Simulation summary

BaSnO3 in Pm-3m, cubic perovskite structure, in tension along [100], other stresses relaxed by RPBE (remark: the same calculation in r2SCAN missed its lab check; in r2SCAN an instability sets in before the peak) -> tensile σ_ideal (first true-stress peak) 14.8 GPa
rhombohedral Ga2O3 in R-3c, corundum-type, [0001] tensile loading, remaining stresses kept at zero by DFT-r2SCAN (remark: this method missed its lab check; in r2SCAN an instability sets in before the peak) -> tensile σ_ideal (first true-stress peak) 49.3 GPa, normalised ideal strength σid/E 0.155
hexagonal Ge3N4 in P63/m, β-Si3N4-type phase, tensile loading in the [10-10] direction, all other stresses zero by RPBE (remark: the same calculation in r2SCAN missed its lab check) -> tensile σ_ideal (first true-stress peak) 34.1 GPa
substitutional P at the Σ5(310)[001] symmetric tilt grain boundary in fcc Cu, P boundary coverage Γ = 1/(0.20 nm²), extension normal to the boundary at 0 K with the in-plane lattice clamped, bicrystal with 40 sites, least width 3.6 Å and 12 Å between adjacent boundaries by DFT-PBEsol (remark: not checked against measurements; usually a few % past an instability) -> σ_ideal (peak normal tensile stress) 13.7 GPa
hexagonal WC in P-6m2, WC structure, uniaxial tensile stress along [2-1-10] superimposed on a constant 4 GPa hydrostatic pressure, stress and strain measured from the pressurized state by DFT-PBEsol (remark: not checked against measurements) -> tensile σ_ideal (first true-stress peak) 67.9 GPa, engineering strain corresponding to the ideal tensile strength 22.5 %
hexagonal Be in P63/mmc, tensile axis ∥ [10-10], all other σij = 0 by RPBE (remark: the same calculation in r2SCAN missed its lab check) -> tensile σ_ideal (first true-stress peak) 28.8 GPa
cubic AlAs in F-43m, tensile axis ∥ [211], all other σij = 0 by RPBE (remark: the same calculation in r2SCAN missed its lab check) -> tensile σ_ideal (first true-stress peak) 12.7 GPa
perfect crystal of hcp Ru, pulled perpendicular to (30-31) at 0 K, transverse strains and shear held at zero, in the smallest cell, which rules out slip by RPBE (remark: not checked against measurements) -> σ_ideal (peak normal tensile stress) 43.3 GPa
tetragonal TiO2 in I41/amd, anatase structure, uniaxial tension along [001], all other stress components relaxed by DFT-PBEsol (remark: the same calculation in r2SCAN missed its lab check; in r2SCAN an instability sets in before the peak) -> tensile σ_ideal (first true-stress peak) 17.7 GPa
trigonal Pd2Al3 in P-3m1, D5₁₃ lattice, pulled along [10-10], other five stress components held at zero by DFT-r2SCAN (remark: this method missed its lab check) -> tensile σ_ideal (first true-stress peak) 15.6 GPa, normalised ideal strength σid/E 0.082
Mo in Im-3m, ordered alloy with Sb on 1 of 16 Mo sites, neutral Mo15Sb cell of symmetry Pm-3m, in tension along [100], other stresses relaxed by RPBE (remark: not checked against measurements; earlier instabilities weren't tested) -> tensile σ_ideal (first true-stress peak) 20.4 GPa, engineering strain corresponding to the ideal tensile strength 12.5 %, relative change in ideal tensile strength (ITS) compared with the undoped material -25.4 %
hexagonal HfB2 in P6/mmm, AlB2 structure, under uniaxial tensile stress along [10-10] by RPBE (remark: the same calculation in r2SCAN missed its lab check) -> tensile σ_ideal (first true-stress peak) 32.7 GPa